Computed values

We ran DD-RSH-CAM on SnGeO2 in Pc (-0.5% biaxial strain in the (010) plane) and found that its onset of strong absorption (10 per μm) is 3.924 eV, its reflectance at 589 nm is 17.63 %, its refractive index at 589 nm is 2.448, its extinction coefficient at 589 nm is 0.000, its refractive index at 193 nm is 1.721 and its extinction coefficient at 193 nm is 1.225. We ran GGA-PBEsol on AgRbK2Cl4 in P2/m and found that its bulk modulus is 14 GPa. When W2Hf3C5 in R-3m is calculated with PET-OMat-S (machine-learned potential), the lowest optical phonon at the zone centre (negative if imaginary) is 73.88 cm⁻¹. We ran DFT-LDA on CrPtGa in P3m1 (remark: doubtful: it includes the strain energy of another functional's geometry) and found that its formation energy is 0.0 eV/atom.